DFT results

r2SCAN+rVV10 run on α-cristobalite SiO2(101) with 4.9 single silanols per nm², reaction O-SiHMe2* + NH3 → O-SiMe2(NH2)* + H2 (co-reactant's ligand exchange; following O-H* + SiH2Me2 → O-SiHMe2* + H2; the grafted Si is bonded to one O of the surface), 1.63 nm² cell finished: zero-point correction to the activation barrier (from the adsorbed state) = -0.07 eV, zero-point correction to the transition-state energy (relative to the separated reactants) = 0.03 eV, zero-point correction to the adsorption energy before reaction = 0.10 eV, zero-point correction to the reaction energy (from the separated reactants to the separated products) = -0.14 eV
r2SCAN+rVV10 run on (0001) surface of β-Si3N4 covered by 6.0 NH2 and 6.0 NH per nm², reaction N-H* + VO(OiPr)3 → N-VO(OiPr)2* + iPrOH (first ligand exchange), 1.50 nm² surface cell finished: zero-point correction to the activation barrier (from the adsorbed state) = -0.12 eV, zero-point correction to the transition-state energy (relative to the separated reactants) = -0.11 eV, zero-point correction to the adsorption energy before reaction = 0.00 eV, zero-point correction to the reaction energy (from the separated reactants to the separated products) = 0.00 eV